With HSE06 (partly with r²SCAN force constants) + T-matrix and Boltzmann transport, we obtain for an iron atom occupying a silicon lattice site (Fe_Si) in 3C-CSi (F-43m) (within the relaxation time approximation at 300 K, 1 × 10^20 defects per cm^3, each with charge +2 and 2 unpaired electrons, no scattering by free carriers) (remark: the same calculation in r2SCAN missed its lab check on dopants that give free carriers; the defect's scattering is probably a little low; leaves out scattering by the defect's spin or reorientation; may not be converged in the phonon mesh; from a small supercell, whose images affect the defect strongly) a frequency below which phonons carry 50% of the heat of 2.7 THz and a Λ_ph at 50% cumulative κ_ph of 1200 nm. With PBEsol (partly with r²SCAN force constants) + T-matrix and Boltzmann transport, we obtain for the magnesium interstitial (Mg_i) in cubic BN (F-43m) (1e20 neutral defects per cm³ at 300 K, in the relaxation time approximation) (remark: the same calculation in r2SCAN missed its lab check; from a small supercell, whose images affect the defect strongly) a frequency below which phonons carry 50% of the heat of 4.7 THz and a Λ_ph at 50% cumulative κ_ph of 630 nm.